[DFT (r2SCAN)] Fe1 Os1 P8 (C2): magnetization M = 0.00 Bohr magnetons per atom
[hybrid DFT (HSE06)] wurtzite LiBr: computed energy band gap = 6.15 eV; vs experimental value: LiBr (rock salt, Fm-3m): band gap 7.6 eV (mostly low-temperature values)
[DFT (r2SCAN)] rutile SnO2 (P4_2/mnm), temperature: 600, doping: 20: electron power factor ratio, most favorable axis to randomly oriented grains = 1.13
[r2SCAN, of the electrons alone] Bi1 O6 Rb1 Ti2 (P4/mmm): refractive index anisotropy (Δn) = 0.116, index of refraction = 2.048
[strained cells' stresses (r2SCAN+D4)] H1 I2 Lu1 (R3m), temperature: 300, carriers: holes, doping: 19: longitudinal modulus CL as entered in AMSET = 45 GPa
[DFT (r2SCAN)] B2 C4 La1 (Pmma): enthalpy of formation = -0.30 eV atom⁻¹
[a fit to the RPA's screening (on r2SCAN's bands)] Br2 Pb1 (Fm-3m): screening wave vector = 1.16 Å⁻¹
[DFT (r2SCAN)] Na1 S2 Zr1 (R-3m): volumetric mass density = 3.73 g cm⁻³, energy above the convex hull of competing phases = 10 meV per atom, electronic DOS g(EF) = 0.38 per eV per atom
[r2SCAN, of the electrons alone] Ca1 Mg5 Sb4 (P-3m1): refractive index anisotropy (Δn) = 0.113, index of refraction = 3.154
[DFT (r2SCAN)] ErSc3O6 (R3): low-frequency dielectric constant = 17.9
[r2SCAN+rVV10] K2BaSrAs2 (R3m): volumetric mass density = 3.37 g cm⁻³, energy above the convex hull of competing phases = 69 meV per atom, cohesive energy of the solid = 2.97 eV atom⁻¹
[PBEsol, harmonic] H4 Ta1 Ti1 (P4/mmm), element: H: 1D u_rms (H, 298 K, PBEsol) = 0.128 Å
[r2SCAN+rVV10] Au1 Ba1 Sb1 (P6_3/mmc): magnetization M = 0.00 Bohr magnetons per atom
[DFT (PBEsol)] Cu3S2 (P-421m): magnetization M = 0.00 Bohr magnetons per atom
[DFT (r2SCAN)] B4 Fe2 Mn1 (Immm): magnetization M = 0.00 Bohr magnetons per atom
[DFT (r2SCAN)] ReBe5 (F-43m): volumetric mass density = 7.11 g cm⁻³, cohesive energy of the solid = 4.45 eV atom⁻¹, electronic DOS g(EF) = 0.345 per eV per atom
[hybrid DFT (HSE06)] Bi1 Nb1 O4 (P2/c): ε_inf = 5.81, frequency of the softest optical mode at the Brillouin-zone center = 46 1/cm, max. Gamma-point phonon frequency (incl. LO/TO splitting) = 800 1/cm
[r2SCAN+rVV10] O12 W3 Y2 (C2/c): enthalpy of formation = -2.90 eV atom⁻¹; vs experimental value: O12 W3 Y2 (Pbcn): formation enthalpy -4740 kJ/mol
[r2SCAN+rVV10] Cs1 Na2 Nb1 S4 (I-42m): cell volume per atom = 28.9 Å3/atom
[DFT (r2SCAN)] Na2 O1 (P4_2/mnm): magnetization M = 0.00 Bohr magnetons per atom
[r2SCAN+U] Li2 Ni1 O4 U1 (Imm2): magnetization M = 0.00 Bohr magnetons per atom
[r2SCAN+rVV10] Bi1 Br4 Cs1 (P4/nbm): cell volume per atom = 34.4 Å3/atom
[r2SCAN+rVV10] Br2 Hf1 K4 Te3 (Cmcm): computed energy band gap = 0.70 eV
[r2SCAN+rVV10] Ba2H2ICl (P4mm): enthalpy of formation = -1.66 eV atom⁻¹
[PBEsol, Reuss's bound at 300 K] B1 N1 Zr2 (Cmcm): PBEsol Reuss bulk modulus KR at 300 K = 209 GPa
[DFT (r2SCAN)] CdTl2In (Fm-3m): enthalpy of formation = 0.07 eV atom⁻¹
[r2SCAN+rVV10] Hg9 Se1 (R-3m): width of the photon-energy interval showing hyperbolic behaviour = 0.00 eV, C* = 0.00, L* colour parameter = 83, redness (a*) = 0.00, b* (yellowness/blueness) = 0.00, minimum plasma energy over polarizations = 5.05 eV
[a learned potential, at 300 K with vibrations, on a structure that the potential relaxed and DFT didn't] Li4 O4 Ti1 (Cmcm): finite-temperature volume V at 300 K (MLIP, vibrations included) = 10.05 Å3/atom
[DFT (r2SCAN)] F10 Ge1 Hg3 Ti1 (P2_1): magnetization M = 0.00 Bohr magnetons per atom
[hybrid DFT (HSE06)] Ba1 Ge1 K1 P2 (Fmmm): computed minimum direct band gap = 1.07 eV
[DFT (r2SCAN)] Cd1 Na1 Sb1 (F-43m): volumetric mass density = 5.10 g cm⁻³, energy above the convex hull of competing phases = 38 meV per atom, cohesive energy of the solid = 1.98 eV atom⁻¹
[DFT (r2SCAN)] In1 Li1 Pt2 (I4/mmm): enthalpy of formation = -0.69 eV atom⁻¹